| compound | symmetry | theory | remark | formation energy per atom [eV per atom] |
|---|---|---|---|---|
| Al1 Cs1 H6 Na1 Rb1 | F-43m | PBEsol+D3(BJ) | doubtful: it includes the strain energy of another functional's geometry | -0.34 |
| Cr1 La1 Si2 | Cmcm | DFT-PBEsol | not the ground state | -0.51 |
| Br2 Cl2 K1 Rb1 Tl2 | P2/m | DFT (LDA) | - | -1.50 |
| MgZr3Pt2CuAl2 | Amm2 | DFT-PBEsol | - | -0.73 |
| Ag3 V2 Zn1 | P4/mmm | r²SCAN+rVV10 | not the ground state; doubtful | 0.32 |
| TaTiNb4Si4 | P4/m | PET-OMat-S (machine-learned potential) | - | -0.70 |
| Ca1 Ge1 Pd1 Si2 | I4mm | SCAN | doubtful: it includes the strain energy of another functional's geometry | -0.55 |
| Ir1 Ni3 | Pm-3m | DFT-PBEsol | - | 0.05 |
| Ag1 Ga2 Sr1 Zn1 | I-4m2 | DFT-PBEsol | - | -0.35 |
| Ge1 In1 Mn2 | I4mm | DFT (r2SCAN) | - | 0.01 |
| O2 S3 Sb2 Sr2 | C2/m | BEEF-vdW | - | -1.64 |
| Bi1 Lu2 O6 Sb1 | R3 | hybrid DFT (HSE06) | doubtful: it includes the strain energy of another functional's geometry | -2.43 |
| Al2 Os1 Ti1 | F-43m | hybrid DFT (HSE06) | doubtful: it includes the strain energy of another functional's geometry | -0.65 |
| Cd2 Hg1 S1 Se3 Zn1 | Pmm2 | r²SCAN+D3(BJ)+SOC | - | -0.65 |
| B8 Ba1 Ca1 Nb2 | Immm | PET-MAD-S 1.6 (machine-learned potential) | - | -0.43 |
| Ga1 Ni2 Ti2 | Cmmm | DFT (r2SCAN) | - | -0.45 |
| As4 Cd1 Ga2 Pb1 | I-42m | hybrid DFT (HSE06) | - | -0.23 |
| K1 S1 Se1 Y1 | R3m | TPSS | - | -1.93 |
| ZrNi2Zn3 | P6/mmm | SOGGA | - | -0.35 |
| Mo1 S6 Zr2 | C2/m | r²SCAN+rVV10 | - | -1.45 |
| Ag6 Al1 | C2/m | DFT (r2SCAN) | - | -0.02 |
| Al2 Ga1 In1 Sb4 | I-4 | DFT (LDA) | doubtful: it includes the strain energy of another functional's geometry | -0.15 |
| SrZrV2O8 | P-3m1 | DFT-PBEsol | - | -2.86 |
| K1 Sc1 Te2 | R-3m | DFT (r2SCAN) | - | -1.50 |
| C1 Ga1 Hf1 W1 | P-3m1 | PET-OMAD-S (machine-learned potential) | - | -0.39 |
| C1 Zn1 Zr3 | Pm-3m | r²SCAN-L | - | -0.48 |
| Mo1 S8 Ti1 V2 | Pmm2 | vdW-DF2 | - | -1.03 |
| Cd1 Mg1 Sb4 Si2 | I-4 | mBEEF | - | -0.03 |
| GaSiCN | P3m1 | PET-OMat-S (machine-learned potential) | - | -0.42 |
| Ge5 Hf2 Si3 | R3m | SCAN+rVV10 | doubtful: it includes the strain energy of another functional's geometry | 0.27 |
| As1 Bi3 S6 | R3m | r²SCAN+rVV10 | doubtful: it includes the strain energy of another functional's geometry | -0.36 |
| Ag1 Al2 As1 Se2 | I-4m2 | optB88-vdW | - | -0.64 |